{"formula": "AlGa3N4", "sg": "P-43m", "case": "-0.5% [111] uniaxial strain", "xc": "rSCAN", "energy relative to the unstrained cell [meV/atom]": 0.344, "uniaxial stress, positive in tension [GPa]": -1.991}
{"formula": "wurtzite CdSe", "case": "-1.5% [0001] uniaxial strain", "xc": "LAK", "energy relative to the unstrained cell [meV/atom]": 1.038, "uniaxial stress, positive in tension [GPa]": -0.820}
{"formula": "ZnMg2O3", "sg": "P-3m1", "case": "under biaxial strain of -0.5% in the (11-20) plane", "xc": "PET-MAD-S 1.6 (machine-learned potential)", "energy relative to the unstrained cell [meV/atom]": 0.498, "mean in-plane stress, positive in tension [GPa]": -1.761}
{"formula": "Ga2In2P3Sb", "sg": "Amm2", "case": "under biaxial strain of +1% in the (010) plane", "xc": "MACE-MPA-0 (machine-learned potential)", "energy relative to the unstrained cell [meV/atom]": 1.785, "mean in-plane stress, positive in tension [GPa]": 1.109}
{"formula": "GeSSe", "case": "nanosheet, +1.2% in-plane uniaxial strain perpendicular to the shortest lattice vector", "xc": "r2SCAN", "energy relative to the unstrained cell [meV/atom]": 1.030, "uniaxial stress, positive in tension [N/m]": 0.983}
{"formula": "alpha-B", "sg": "R-3m", "case": "-3% uniaxial strain along [1-100]", "xc": "PET-MAD-S 1.6 (machine-learned potential)", "energy relative to the unstrained cell [meV/atom]": 8.689, "uniaxial stress, positive in tension [GPa]": -13.07}
{"formula": "marcasite FeS2", "case": "+1.6% [001] uniaxial strain", "xc": "PBE", "energy relative to the unstrained cell [meV/atom]": 2.855, "uniaxial stress, positive in tension [GPa]": 4.202}
{"formula": "Ga2ZnRuSc4", "sg": "R-3m", "case": "-1.5% [0001] uniaxial strain", "xc": "PET-OMAD-S (machine-learned potential)", "energy relative to the unstrained cell [meV/atom]": 2.301, "uniaxial stress, positive in tension [GPa]": -2.844}
{"formula": "MoSeTe", "sg": "P-6m2", "case": "under biaxial strain of +2.4% in the (0001) plane", "xc": "rev-vdW-DF2", "remark": "doubtful", "energy relative to the unstrained cell [meV/atom]": 13.78}
{"formula": "zinc-blende InP", "sg": "F-43m", "case": "under biaxial strain of +2% in the (001) plane, other dimensions fixed", "xc": "GFN1-xTB (tight binding)", "energy relative to the unstrained cell [meV/atom]": 9.259, "mean in-plane stress, positive in tension [GPa]": 2.653}
{"formula": "PbS2", "sg": "I4/mcm", "case": "under biaxial strain of -1% in the (100) plane", "xc": "PBE", "energy relative to the unstrained cell [meV/atom]": 0.874, "mean in-plane stress, positive in tension [GPa]": -0.580}
{"formula": "Zn2CdMgS4", "sg": "P3m1", "case": "+3% [0001] uniaxial strain", "xc": "PBEsol", "energy relative to the unstrained cell [meV/atom]": 5.614, "uniaxial stress, positive in tension [GPa]": 2.874}
{"formula": "SnSi2O6", "sg": "C2/c", "case": "+1% biaxial strain in the (100) plane, other dimensions held", "xc": "PBEsol", "energy relative to the unstrained cell [meV/atom]": 1.560, "mean in-plane stress, positive in tension [GPa]": 2.506}
{"formula": "In5GaSe5S", "sg": "P3m1", "case": "+3% uniaxial strain along [1-100]", "xc": "PBEsol+D3", "energy relative to the unstrained cell [meV/atom]": 4.207, "uniaxial stress, positive in tension [GPa]": 1.790}
{"formula": "Ga3In3PAs5", "sg": "Pmm2", "case": "+1.5% [001] uniaxial strain", "xc": "PBEsol", "energy relative to the unstrained cell [meV/atom]": 1.087, "uniaxial stress, positive in tension [GPa]": 0.969}
{"formula": "YGa4InN6", "sg": "P3m1", "case": "under biaxial strain of -0.5% in the (0001) plane", "xc": "PET-OMat-S (machine-learned potential)", "energy relative to the unstrained cell [meV/atom]": 0.576, "mean in-plane stress, positive in tension [GPa]": -1.381}